Computed values

We ran PBEsol on a Sc-for-Hf substitution in RhV3Hf2 (R-3m, No. 166) (1 in 8) (remark: doubtful: the average over energy may be far from the value at the Fermi level itself, and can even change the other way) and found that its average DOS within approximately ±0.4 eV of the Fermi level is 0.978 states/eV per atom.
We ran N12 on a neutral missing Ce atom in Rh12Ce4Si (Im-3m, No. 229) (34-atom cell) and found that its average DOS within approximately ±0.4 eV of the Fermi level is 1.282 states/eV per atom.
We ran PBEsol on an Al-for-Ga substitution in GaCdNi4Ti2 (P4/mmm, No. 123) (1 in 4) and found that its average DOS within approximately ±0.4 eV of the Fermi level is 0.952 states/eV per atom.
We ran r²SCAN on Au2Zn3Sn2 (P63/mmc) and found that its average DOS within approximately ±0.4 eV of the Fermi level is 0.309 states/eV per atom.
When Co2C (Pnnm) is calculated with LDA, the average DOS within approximately ±0.4 eV of the Fermi level is 1.028 states/eV per atom.
We ran r²SCAN+rVV10 on Fe2Ir9Ni (P4/mmm) and found that its average DOS within approximately ±0.4 eV of the Fermi level is 1.117 states/eV per atom.
When a Ga-for-Co substitution (next to 8 Fe and 4 Pt) in Ni3Pt4Co3Fe6 (Cmmm, No. 65) (1 in 6) is calculated with r²SCAN+rVV10, the average DOS within approximately ±0.4 eV of the Fermi level is 0.548 states/eV per atom, the spin polarisation near the Fermi level is -56.50 %, the total spin moment per cell is 53.19 μ_B and the maximum atom-resolved spin moment is 3.210 μ_B.
We ran HSE06 on Sr2Ag2PBi (P3m1, No. 156) and found that its average DOS within approximately ±0.4 eV of the Fermi level is 0.037 states/eV per atom.
We ran BEEF-vdW on a Cd-for-Pd substitution (site 2 of 2) in Pd3RhZr8 (P4/mmm, No. 123) (1 in 12) and found that its average DOS within approximately ±0.4 eV of the Fermi level is 0.789 states/eV per atom.
We ran HSE06 on a neutral Ir-on-Sc antisite in Sc2IrInO8 (Cmmm) (24-atom cell) and found that its average DOS within approximately ±0.4 eV of the Fermi level is 0.227 states/eV per atom.
We ran PBEsol on a neutral Ti vacancy (7-fold site) in Ti2Ni2Sn (P42/mnm) (40-atom cell) and found that its average DOS within approximately ±0.4 eV of the Fermi level is 0.676 states/eV per atom.
We ran PBEsol on a Ga-for-Sc substitution in AlB2-type ScB2 (P6/mmm, No. 191) (5.56% Ga) and found that its average DOS within approximately ±0.4 eV of the Fermi level is 0.279 states/eV per atom.